First-principles data

Formula, Symmetry, Theory, Remark, Result
Ca4NiO6, R-3c, GW (G0W0 from r²SCAN), -, computed least direct gap 3.21 eV; quasiparticle weight at valence top 0.70; quasiparticle weight at conduction bottom 0.70
Na2LiBO3, C2, HSE, -, computed least direct gap 5.53 eV; computed band gap with spin-orbit coupling 5.44 eV
In2GeF6, Fm-3m, HSE, -, computed least direct gap 4.50 eV; computed band gap with spin-orbit coupling 4.48 eV
C5H3CuN5O2, C2/c, HSE, -, computed least direct gap 2.96 eV
Ca2BN2F, Pnma, GW (G0W0 from r²SCAN), -, computed least direct gap 5.02 eV; quasiparticle weight at valence top 0.78; quasiparticle weight at conduction bottom 0.84
TlLa2AgS4, Cmcm, HSE, -, computed least direct gap 2.36 eV; computed band gap with spin-orbit coupling 2.00 eV; computed least direct gap with spin-orbit coupling 2.34 eV
BaSrZnS3, Pnma, HSE, -, computed least direct gap 3.15 eV; computed band gap with spin-orbit coupling 3.13 eV
K3H2I3, C2/m, HSE, -, computed least direct gap 5.33 eV; computed band gap with spin-orbit coupling 4.98 eV; computed least direct gap with spin-orbit coupling 5.00 eV
Na2Pb(OH)6, R-3, HSE, -, computed least direct gap 4.15 eV; computed band gap with spin-orbit coupling 4.02 eV; computed least direct gap with spin-orbit coupling 4.15 eV
Rb3La2YO6, C2/m, HSE, -, computed least direct gap 4.92 eV; computed band gap with spin-orbit coupling 4.82 eV
Rb(H2)(SeH), Pmc21, HSE, -, computed least direct gap 4.34 eV; computed band gap with spin-orbit coupling 4.31 eV
Li4Ge9O20, C2, HSE, -, computed least direct gap 5.13 eV; computed band gap with spin-orbit coupling 5.10 eV
Cs2SrNb2O7, C2/m, HSE, -, computed least direct gap 3.73 eV; computed band gap with spin-orbit coupling 3.10 eV
BaRuO4Cl, P-1, HSE, -, computed least direct gap 1.62 eV
KCe3Br8, C2/m, HSE, -, computed least direct gap 1.10 eV
C13H10ClNO, P-1, HSE, -, computed least direct gap 4.02 eV; computed band gap with spin-orbit coupling 4.00 eV
Ba2HfTe4, P21/m, r²SCAN+rVV10, -, computed least direct gap 1.73 eV; computed band gap with spin-orbit coupling 1.67 eV
Ti2V2O7, C2/m, HSE, -, computed least direct gap 3.01 eV
AgMgCrCl6, P-31c, HSE, -, computed least direct gap 3.32 eV
C26H22O10, P-1, HSE, -, computed least direct gap 3.76 eV; computed band gap with spin-orbit coupling 3.74 eV
YAg3Te3, R-3, HSE, -, computed least direct gap 1.77 eV; computed band gap with spin-orbit coupling 1.48 eV; computed least direct gap with spin-orbit coupling 1.48 eV
RbSrCrF6, Imma, HSE, -, computed least direct gap 4.83 eV
Hg2TcF6, P-1, HSE, -, computed least direct gap 3.17 eV
Cs2TiI4F2, C2/m, HSE, -, computed least direct gap 1.83 eV; computed band gap with spin-orbit coupling 1.73 eV; computed least direct gap with spin-orbit coupling 1.79 eV
CsRbC2, Pnma, HSE, -, computed least direct gap 4.68 eV; computed band gap with spin-orbit coupling 4.65 eV
K3ZnNp2O9, P-3m1, HSE, -, computed least direct gap 2.12 eV
hexagonal terbium(III) hydride, -, HSE, 4f levels left out, computed least direct gap 0.27 eV
Fr2TlPdF6, Fm-3m, HSE, -, computed least direct gap 1.82 eV
SrCa2SbN, P4/mmm, HSE, -, computed least direct gap 0.95 eV; computed band gap with spin-orbit coupling 0.86 eV; computed least direct gap with spin-orbit coupling 0.86 eV
Ba3MgTa2O9, P-3m1, r²SCAN, -, computed least direct gap 4.07 eV; computed band gap with spin-orbit coupling 3.80 eV
FeSn(BO3)2, P-1, HSE, -, computed least direct gap 3.02 eV; computed band gap with spin-orbit coupling 3.02 eV
BaSrSbI, R3m, HSE, -, computed least direct gap 1.93 eV; computed band gap with spin-orbit coupling 1.61 eV; computed least direct gap with spin-orbit coupling 1.88 eV